HSE06 predicts that a missing O atom adjacent to substitutional Sr on the Hf site in baddeleyite-type HfO<sub>2</sub> (in its lowest form at each charge) (remark: not checked against measurements) has a P<sub>min</sub> (q = -2, E<sub>F</sub> at VBM), lowest principal value of the elastic dipole tensor P<sub>ij</sub> (P > 0 for expansion) of 6.4 eV, an elastic dipole tensor, middle principal component, q = -2, E<sub>F</sub> at VBM, positive if the defect expands the lattice of 13.1 eV and an elastic dipole tensor, max. principal value (q = -2, E<sub>F</sub> at VBM, > 0 for expansion) of 23.1 eV.
HSE06 predicts that substitutional Hf on the Al site adjacent to substitutional C on the O site in α-Al<sub>2</sub>O<sub>3</sub> (R-3c, rhombohedral) (in its lowest form at each charge) (remark: not checked against measurements) has a P<sub>min</sub> (q = +1, E<sub>F</sub> at VBM), lowest principal value of the elastic dipole tensor P<sub>ij</sub> (P > 0 for expansion) of 16.9 eV, an elastic dipole tensor, middle principal component, q = +1, E<sub>F</sub> at VBM, positive if the defect expands the lattice of 23.0 eV and an elastic dipole tensor, max. principal value (q = +1, E<sub>F</sub> at VBM, > 0 for expansion) of 32.2 eV.
DD-r2SCAN predicts that a H interstitial defect adjacent to substitutional Sc on the Ga site in wurtzite GaN (in its lowest form at each charge) (remark: not checked against measurements) has a P<sub>min</sub> (q = -1, E<sub>F</sub> at VBM), lowest principal value of the elastic dipole tensor P<sub>ij</sub> (P > 0 for expansion) of 10.2 eV, an elastic dipole tensor, middle principal component, q = -1, E<sub>F</sub> at VBM, positive if the defect expands the lattice of 11.1 eV and an elastic dipole tensor, max. principal value (q = -1, E<sub>F</sub> at VBM, > 0 for expansion) of 14.2 eV.
HSE06 gives substitutional N on the C site adjacent to substitutional As on the Si site in 4H-SiC (P6<sub>3</sub>mc, hexagonal) (in its lowest form at each charge) (remark: not checked against measurements) a lowest principal value of the force dipole tensor at defect charge q = 0 (positive when it dilates the crystal) of 0.1 eV, an intermediate eigenvalue of the elastic dipole tensor in charge state 0 (positive for lattice expansion) of 1.5 eV and an elastic dipole tensor, max. principal value (q = 0, > 0 for expansion) of 21.2 eV.
r2SCAN predicts that Os on Ge's site in rutile GeO2 (P42/mnm) (in its lowest form at each charge) (remark: not checked against measurements) has a P<sub>min</sub> (q = +2, E<sub>F</sub> at VBM), lowest principal value of the elastic dipole tensor P<sub>ij</sub> (P > 0 for expansion) of 5.6 eV, an elastic dipole tensor, middle principal component, q = +2, E<sub>F</sub> at VBM, positive if the defect expands the lattice of 6.8 eV and an elastic dipole tensor, max. principal value (q = +2, E<sub>F</sub> at VBM, > 0 for expansion) of 16.0 eV.